Simulation summary

Formula & Space group & Functional & Remark & ε(0) \\
\hline
PdCaBaO$_4$ & P2/m, monoclinic & DFT-PBEsol & doubtful & 13.6 \\